Computed values

- rhombohedral Sc$_3$Rh$_4$Zn(10$\bar{1}$0) surface (R$\bar{3}$m, No. 166), 5.1 Å thick film: hybrid DFT (HSE06) electronic DOS in a window of about ±0.2 eV centered on the Fermi energy 0.410 states/eV per atom